Calculated properties

With r2SCAN+U, we obtain for RbMoO(PO4)Cl (P4/nmm, No. 129) a per-atom electron population of the occupied Rb(4p) states of 6.0, a VBM-referenced center of mass of the occupied Rb 4p partial DOS of -9.13 eV, a per-atom electron population of the occupied Mo(4d) states of 3.5, a VBM-referenced center of mass of the occupied Mo 4d partial DOS of -4.59 eV, a per-atom electron population of the occupied P(3p) states of 1.0 and a VBM-referenced center of mass of the occupied P 3p partial DOS of -6.23 eV.

Calculations on RaYb2F8 (C2/m) with r2SCAN meta-GGA yield a per-atom electron population of the occupied Yb(5d) states of 0.9, a VBM-referenced center of mass of the occupied Yb 5d partial DOS of -3.73 eV, a per-atom electron population of the occupied Yb(4f) states of 13, a VBM-referenced center of mass of the occupied Yb 4f partial DOS of -1.07 eV, a per-atom electron population of the occupied F(2p) states of 5.6 and a VBM-referenced center of mass of the occupied F 2p partial DOS of -2.85 eV.

With r2SCAN+U, we obtain for Rb2ZnCo3F12 (P-1, No. 2) a per-atom electron population of the occupied Rb(4p) states of 6.0, a VBM-referenced center of mass of the occupied Rb 4p partial DOS of -9.63 eV, a per-atom electron population of the occupied Zn(3d) states of 9.9, a VBM-referenced center of mass of the occupied Zn 3d partial DOS of -4.13 eV, a per-atom electron population of the occupied Co(3d) states of 6.8 and a VBM-referenced center of mass of the occupied Co 3d partial DOS of -4.77 eV.

With r2SCAN meta-GGA, we obtain for Hf2MnAl3 (R-3m, No. 166) a per-atom electron population of the occupied Hf(5d) states of 3.1, an occupied Hf 5d band centre relative to EF of -1.80 eV, a per-atom electron population of the occupied Mn(3d) states of 5.7, an occupied Mn 3d band centre relative to EF of -2.62 eV, a per-atom electron population of the occupied Al(3p) states of 2.4 and an occupied Al 3p band centre relative to EF of -3.40 eV.

Calculations on LiAgF2 (C2/m, No. 12) with r2SCAN meta-GGA yield a per-atom electron population of the occupied Ag(4d) states of 9.8, a VBM-referenced center of mass of the occupied Ag 4d partial DOS of -2.35 eV, a per-atom electron population of the occupied F(2p) states of 5.7 and a VBM-referenced center of mass of the occupied F 2p partial DOS of -3.30 eV.

Calculations on LaMgCuIn (F-43m) with r2SCAN meta-GGA yield a per-atom electron population of the occupied La(5d) states of 2.8, an occupied La 5d band centre relative to EF of -2.16 eV, a per-atom electron population of the occupied La(4f) states of 0.1, an occupied La 4f band centre relative to EF of -1.40 eV, a per-atom electron population of the occupied Cu(3d) states of 9.8 and an occupied Cu 3d band centre relative to EF of -2.70 eV.

Calculations on TiSbS2 (C2/c, No. 15) with r2SCAN meta-GGA yield a per-atom electron population of the occupied S(3p) states of 4.6 and an occupied S 3p band centre relative to EF of -4.10 eV.

Calculations on TlSnIF2 (P2_1/m, No. 11) with r2SCAN+rVV10 yield a per-atom electron population of the occupied Sn(5p) states of 1.0, a VBM-referenced center of mass of the occupied Sn 5p partial DOS of -3.85 eV, a per-atom electron population of the occupied I(5p) states of 5.3, a VBM-referenced center of mass of the occupied I 5p partial DOS of -1.43 eV, a per-atom electron population of the occupied F(2p) states of 5.6 and a VBM-referenced center of mass of the occupied F 2p partial DOS of -4.90 eV.

With r2SCAN meta-GGA, we obtain for Er3Ir3Ga8 (Immm, No. 71) a per-atom electron population of the occupied Er(5d) states of 2.1, an occupied Er 5d band centre relative to EF of -2.86 eV, a per-atom electron population of the occupied Ir(5d) states of 8.0, an occupied Ir 5d band centre relative to EF of -2.96 eV, a per-atom electron population of the occupied Ga(4s) states of 1.0 and an occupied Ga 4s band centre relative to EF of -7.15 eV.

With r2SCAN meta-GGA, we obtain for La5YIn6 (Immm) a per-atom electron population of the occupied In(5s) states of 1.2, an occupied In 5s band centre relative to EF of -5.44 eV, a per-atom electron population of the occupied In(5p) states of 2.0 and an occupied In 5p band centre relative to EF of -1.59 eV.

With r2SCAN meta-GGA, we obtain for La2PdAl3 (P6_3/mmc, No. 194) a per-atom electron population of the occupied Al(3p) states of 2.1 and an occupied Al 3p band centre relative to EF of -2.53 eV.

Calculations on Hf2Pd3In (Cmmm, No. 65) with r2SCAN meta-GGA yield a per-atom electron population of the occupied Hf(5d) states of 2.8, an occupied Hf 5d band centre relative to EF of -3.00 eV, a per-atom electron population of the occupied Pd(4d) states of 9.2, an occupied Pd 4d band centre relative to EF of -3.94 eV, a per-atom electron population of the occupied In(5s) states of 1.1 and an occupied In 5s band centre relative to EF of -6.14 eV.

With r2SCAN+rVV10, we obtain for Ba2HfTe2S2 (I4/mmm, No. 139) a per-atom electron population of the occupied Ba(5p) states of 6.0, a VBM-referenced center of mass of the occupied Ba 5p partial DOS of -12.83 eV, a per-atom electron population of the occupied Hf(5d) states of 2.8, a per-atom electron population of the occupied Te(5s) states of 1.8, a VBM-referenced center of mass of the occupied Te 5s partial DOS of -9.88 eV and a per-atom electron population of the occupied Te(5p) states of 5.1.

Calculations on Co2(PO4)Cl (C2/c) with r2SCAN+U yield a per-atom electron population of the occupied Co(3d) states of 7.2, a VBM-referenced center of mass of the occupied Co 3d partial DOS of -2.56 eV, a per-atom electron population of the occupied P(3p) states of 1.0, a VBM-referenced center of mass of the occupied P 3p partial DOS of -5.65 eV, a per-atom electron population of the occupied O(2p) states of 5.1 and a VBM-referenced center of mass of the occupied O 2p partial DOS of -3.49 eV.

With r2SCAN+rVV10, we obtain for Zn3(AsO4)2·8H2O (C2/m) a per-atom electron population of the occupied As(4p) states of 1.2, a VBM-referenced center of mass of the occupied As 4p partial DOS of -4.63 eV, a per-atom electron population of the occupied O(2p) states of 5.1 and a VBM-referenced center of mass of the occupied O 2p partial DOS of -3.35 eV.

With r2SCAN meta-GGA, we obtain for Ti4Nb3Pt2 (P-3m1) a per-atom electron population of the occupied Ti(3d) states of 2.8, an occupied Ti 3d band centre relative to EF of -1.73 eV, a per-atom electron population of the occupied Nb(4d) states of 4.6, an occupied Nb 4d band centre relative to EF of -1.66 eV, a per-atom electron population of the occupied Pt(5d) states of 8.7 and an occupied Pt 5d band centre relative to EF of -4.43 eV.

Calculations on ScFe2Ge2 (Pbcm) with r2SCAN meta-GGA yield a per-atom electron population of the occupied Sc(3d) states of 2.0, a VBM-referenced center of mass of the occupied Sc 3d partial DOS of -2.39 eV, a per-atom electron population of the occupied Fe(3d) states of 6.9, a VBM-referenced center of mass of the occupied Fe 3d partial DOS of -2.40 eV, a per-atom electron population of the occupied Ge(4s) states of 1.4 and a VBM-referenced center of mass of the occupied Ge 4s partial DOS of -9.52 eV.

With r2SCAN+U+rVV10, we obtain for PbSnVCl6 (P-31c, No. 163) a per-atom electron population of the occupied Pb(6s) states of 2.0, a VBM-referenced center of mass of the occupied Pb 6s partial DOS of -7.37 eV, a per-atom electron population of the occupied Pb(6p) states of 1.2, a per-atom electron population of the occupied Sn(5s) states of 2.0, a VBM-referenced center of mass of the occupied Sn 5s partial DOS of -5.56 eV and a per-atom electron population of the occupied Sn(5p) states of 1.3.

With r2SCAN+rVV10, we obtain for Pb2SeI2 (R-3m) a per-atom electron population of the occupied Pb(6s) states of 2.0, a VBM-referenced center of mass of the occupied Pb 6s partial DOS of -7.22 eV, a per-atom electron population of the occupied Pb(6p) states of 1.6, a per-atom electron population of the occupied Se(4p) states of 4.6, a VBM-referenced center of mass of the occupied Se 4p partial DOS of -1.96 eV and a per-atom electron population of the occupied I(5p) states of 5.2.

With r2SCAN meta-GGA, we obtain for La(BH4)3 (Fm-3c, No. 226) a per-atom electron population of the occupied La(5d) states of 1.4, a VBM-referenced center of mass of the occupied La 5d partial DOS of -1.85 eV, a per-atom electron population of the occupied La(4f) states of 0.2, a VBM-referenced center of mass of the occupied La 4f partial DOS of -0.52 eV, a per-atom electron population of the occupied B(2p) states of 2.7 and a VBM-referenced center of mass of the occupied B 2p partial DOS of -0.88 eV.

With r2SCAN meta-GGA, we obtain for PrPt (Pnma, No. 62) a per-atom electron population of the occupied Pr(5d) states of 2.1, an occupied Pr 5d band centre relative to EF of -2.64 eV, a per-atom electron population of the occupied Pt(5d) states of 9.0 and an occupied Pt 5d band centre relative to EF of -3.26 eV.

With r2SCAN meta-GGA, we obtain for GdCuAs2 (P4/nmm, No. 129) a per-atom electron population of the occupied Gd(5d) states of 2.2, a per-atom electron population of the occupied Gd(4f) states of 7.1, an occupied Gd 4f band centre relative to EF of -5.17 eV, a per-atom electron population of the occupied Cu(3d) states of 9.7, an occupied Cu 3d band centre relative to EF of -3.00 eV and a per-atom electron population of the occupied As(4s) states of 1.6.

With r2SCAN meta-GGA, we obtain for antiperovskite Ti3InC a per-atom electron population of the occupied Ti(3d) states of 2.9, an occupied Ti 3d band centre relative to EF of -2.14 eV, a per-atom electron population of the occupied In(5s) states of 1.2, an occupied In 5s band centre relative to EF of -6.66 eV, a per-atom electron population of the occupied In(5p) states of 2.7 and an occupied In 5p band centre relative to EF of -2.59 eV.

Calculations on CeNCl (P4/nmm, No. 129) with r2SCAN meta-GGA yield a per-atom electron population of the occupied Cl(3p) states of 5.4 and a VBM-referenced center of mass of the occupied Cl 3p partial DOS of -2.93 eV.

With r2SCAN meta-GGA, we obtain for Ca2MgAu7 (P-4m2, No. 115) a per-atom electron population of the occupied Au(5d) states of 9.8 and an occupied Au 5d band centre relative to EF of -4.55 eV.

Calculations on La3Rh4Sn4 (Immm) with r2SCAN meta-GGA yield a per-atom electron population of the occupied La(5d) states of 2.1, an occupied La 5d band centre relative to EF of -2.49 eV, a per-atom electron population of the occupied La(4f) states of 0.2, an occupied La 4f band centre relative to EF of -1.70 eV, a per-atom electron population of the occupied Rh(4d) states of 8.5 and an occupied Rh 4d band centre relative to EF of -2.26 eV.

Calculations on YSc4Ru5 (P4/mmm) with r2SCAN meta-GGA yield a per-atom electron population of the occupied Y(4d) states of 2.1, an occupied Y 4d band centre relative to EF of -1.97 eV, a per-atom electron population of the occupied Sc(3d) states of 1.8, an occupied Sc 3d band centre relative to EF of -1.76 eV, a per-atom electron population of the occupied Ru(4d) states of 7.6 and an occupied Ru 4d band centre relative to EF of -1.59 eV.

With r2SCAN meta-GGA, we obtain for KMgPO4·H2O (Pmn2_1, No. 31) a per-atom electron population of the occupied O(2p) states of 5.1 and a VBM-referenced center of mass of the occupied O 2p partial DOS of -2.56 eV.

Calculations on Cr2FeRh9 (P4/mmm) with r2SCAN meta-GGA yield a per-atom electron population of the occupied Cr(3d) states of 4.8, an occupied Cr 3d band centre relative to EF of -2.30 eV, a per-atom electron population of the occupied Fe(3d) states of 6.4, an occupied Fe 3d band centre relative to EF of -3.54 eV, a per-atom electron population of the occupied Rh(4d) states of 8.2 and an occupied Rh 4d band centre relative to EF of -3.02 eV.

Calculations on AgSnAsTe3 (P21/m) with r2SCAN+rVV10 yield a per-atom electron population of the occupied Te(5p) states of 4.3 and a VBM-referenced center of mass of the occupied Te 5p partial DOS of -2.67 eV.

Calculations on ordered CuGa0.5Al0.5S2 (I-42m, No. 121) with r2SCAN meta-GGA yield a per-atom electron population of the occupied S(3p) states of 4.8 and a VBM-referenced center of mass of the occupied S 3p partial DOS of -4.40 eV.

Calculations on BiCl2F (Immm, No. 71) with r2SCAN+rVV10 yield a per-atom electron population of the occupied F(2p) states of 5.6 and a VBM-referenced center of mass of the occupied F 2p partial DOS of -3.64 eV.